Computed values

| Compound | Space group | Case | Method | Density of states within about 0.4 eV of the Fermi level [states/eV per atom] |
|---|---|---|---|---|
| PdAu4Ag5 | P4/mmm | - | DFT (PBEsol) | 0.327 |
| GaIn5Te4Se2 | P3m1 | indium-site lead (Pb_In) (site 4 of 5), 1 in 15 | mBEEF | 0.406 |
| GaBPSb | Cm | antimony-site tin (Sn_Sb) (site 3 of 3), 1 in 6 | DFT (PBEsol) | 0.102 |
| Pt8Sc2As | P4/mmm | - | DFT (PBEsol) | 0.411 |
| PdAu4Al | Amm2 | Cd substituting for Pd, 1 in 6 | r2SCAN meta-GGA | 0.325 |
| Zr5Te6 | P-3m1 | - | SG4 | 0.583 |
| AlB2-type MgB2 | P6/mmm | Ta substituting for Mg, 1 in 18 | r2SCAN+SOC | 0.198 |
| Cd2SeTe | P4/nmm | Ga substituting for Cd (next to 1 Se and 5 Te), 6.25% Ga | rev-vdW-DF2 | 0.281 |